Formula & Space group & Theory & Lowest zone-centre optic mode frequency (negative when imaginary) [1/cm] \\
\hline
Sc$_3$In$_2$AlN$_6$ & P3m1, #156 & PET-MAD-S 1.6 (machine-learned potential) & 57.81 \\